DFT results

GGA-PBEsol predicts that ThPt2 (I4/mmm) has a phonon-limited temperature coefficient of resistivity α (300 K) of 0.35 % per K.

GGA-PBEsol gives ThAu2 (P6/mmm) a phonon-limited temperature coefficient of resistivity α (300 K) of 0.34 % per K.

GGA-PBEsol predicts that antiperovskite Lu3InN (Pm-3m) has a phonon-limited temperature coefficient of resistivity α (300 K) of 0.38 % per K.

GGA-PBEsol predicts that MgHfH4 (P4/mmm) has a phonon-limited temperature coefficient of resistivity α (300 K) of 0.42 % per K.

GGA-PBEsol predicts that YNiAl4Ge2 (R-3m) has a phonon-limited temperature coefficient of resistivity α (300 K) of 0.40 % per K and a weight resistivity due to phonon scattering (T = 300 K) of 69.9 μΩ cm g/cm³.

GGA-PBEsol gives A15 AuZr3 a phonon-limited temperature coefficient of resistivity α (300 K) of 0.35 % per K.

GGA-PBEsol predicts that Li2AgGa (F-43m) has a phonon-limited temperature coefficient of resistivity α (300 K) of 0.37 % per K and a weight resistivity due to phonon scattering (T = 300 K) of 40.9 μΩ cm g/cm³.

GGA-PBEsol predicts that ordered TiSb0.5P0.5 (#194) has a phonon-limited temperature coefficient of resistivity α (300 K) of 0.40 % per K.

GGA-PBEsol predicts that Ru2MgY3 (#123) has a phonon-limited temperature coefficient of resistivity α (300 K) of 0.35 % per K.

GGA-PBEsol predicts that Cu2LaGe2 (#139) has a phonon-limited temperature coefficient of resistivity α (300 K) of 0.35 % per K.

GGA-PBEsol predicts that Cu2YbGe2 (#139) has a phonon-limited temperature coefficient of resistivity α (300 K) of 0.35 % per K.

GGA-PBEsol predicts that Cu2La2Cl (#187) has a phonon-limited temperature coefficient of resistivity α (300 K) of 0.34 % per K.

GGA-PBEsol gives rock salt LaTe (#225) a phonon-limited temperature coefficient of resistivity α (300 K) of 0.34 % per K.

GGA-PBEsol gives ZnHf4P (#97) a phonon-limited temperature coefficient of resistivity α (300 K) of 0.36 % per K.

GGA-PBEsol predicts that Tl2Li5 (#166) has a phonon-limited temperature coefficient of resistivity α (300 K) of 0.36 % per K.

GGA-PBEsol gives Pd5SiBi (#123) a phonon-limited temperature coefficient of resistivity α (300 K) of 0.35 % per K.

GGA-PBEsol gives BiPtMg (#216) a phonon-limited temperature coefficient of resistivity α (300 K) of 0.35 % per K.

GGA-PBEsol predicts that LaRh2Ge2 (I4/mmm) has a phonon-limited temperature coefficient of resistivity α (300 K) of 0.36 % per K.

GGA-PBEsol predicts that CdAg6Sb (#25) has a phonon-limited temperature coefficient of resistivity α (300 K) of 0.34 % per K.